Simulation summary

We ran r2SCAN on an O atom (bonded to 2 In and 2 Zn at 1.98 to 2.36 Å) in amorphous In-Zn mixed oxide with a molar In-to-Zn ratio of 1:2 (defect-free, quenched sample 7) (remark: such values missed their lab check; a learned potential made the glass) and found that its ¹⁷O quadrupole coupling C_Q (eQV_zz/h) is 2.86 MHz and its asymmetry ηQ of the quadrupole coupling tensor is 0.37. We ran HSE06 on r2SCAN geometries on an O atom (bonded to 1 In, 1 Ga and 2 Zn; 2.13 Å from the defect) at interstitial H (charge -1; as a hydroxyl; nearest metals Ga at 2.4 Å, Ga at 2.4 Å, Zn at 2.6 Å, Ga at 3.2 Å and Ga at 3.3 Å) in melt-quenched amorphous InGaZnO4 (quench rate 3 K/ps) (remark: such values missed their lab check; a learned potential made the glass; it may ionize in a larger cell; metals trap two of the electrons, and in HSE06 such forms are almost never as stable as charge +1) and found that its ¹⁷O quadrupole coupling C_Q (eQV_zz/h) is 2.38 MHz. We ran r2SCAN on an O atom (bonded to 2 Ga and 1 Zn at 1.86 to 1.95 Å) in a-In–Ga–Zn–O with cation ratio In:Ga:Zn = 2:1:3 (defect-free, quenched sample 7) (remark: such values missed their lab check; a learned potential made the glass) and found that its ¹⁷O quadrupole coupling C_Q (eQV_zz/h) is 3.66 MHz and its asymmetry ηQ of the quadrupole coupling tensor is 0.66. When an O atom (bonded to 4 In; to 3 In without the defect; 3.65 Å from the defect) at an O vacancy (charge +2; the missing O was bonded to 3 In and 1 Ga; nearest metals In at 2.0 Å, In at 2.0 Å, Ga at 2.2 Å, In at 2.6 Å and Ga at 3.7 Å) in amorphous In-Ga mixed oxide with a molar In-to-Ga ratio of 3:1 is calculated with HSE06 on r2SCAN geometries (remark: such values missed their lab check; a learned potential made the glass; the sign means little, as η is near 1), the ¹⁷O quadrupole coupling C_Q (eQV_zz/h) is -1.79 MHz. When an O atom (bonded to 2 Ga; 1.44 Å from the defect) at interstitial H (charge +1; as a hydroxyl; nearest metals Ga at 2.2 Å, Ga at 2.4 Å, Ga at 2.6 Å, Ga at 3.1 Å and Zn at 3.3 Å) in amorphous Ga-Zn mixed oxide with a molar Ga-to-Zn ratio of 2:1 is calculated with r2SCAN (remark: such values missed their lab check; a learned potential made the glass), the ¹⁷O quadrupole coupling C_Q (eQV_zz/h) is 5.34 MHz and the asymmetry ηQ of the quadrupole coupling tensor is 0.76. When an O atom (bonded to 2 Ga and 1 Zn at 1.83 to 1.99 Å) in a-In–Ga–Zn–O with cation ratio In:Ga:Zn = 1:4:1 (defect-free, quenched sample 8) is calculated with r2SCAN (remark: such values missed their lab check; a learned potential made the glass), the ¹⁷O quadrupole coupling C_Q (eQV_zz/h) is 4.71 MHz and the asymmetry ηQ of the quadrupole coupling tensor is 0.86. When an O atom (bonded to 3 In at 2.03 to 2.11 Å) (the lower in coupling of 2 such) in amorphous In-Ga mixed oxide with a molar In-to-Ga ratio of 2:1 (defect-free, quenched sample 7) is calculated with HSE06 on r2SCAN geometries (remark: such values missed their lab check; a learned potential made the glass), the ¹⁷O quadrupole coupling C_Q (eQV_zz/h) is 4.52 MHz. When an O atom (bonded to 4 In at 2.12 to 2.31 Å) in a-In–Ga–Zn–O with cation ratio In:Ga:Zn = 3:1:1 (defect-free, quenched sample 7) is calculated with r2SCAN (remark: such values missed their lab check; a learned potential made the glass), the ¹⁷O quadrupole coupling C_Q (eQV_zz/h) is 3.11 MHz and the asymmetry ηQ of the quadrupole coupling tensor is 0.49.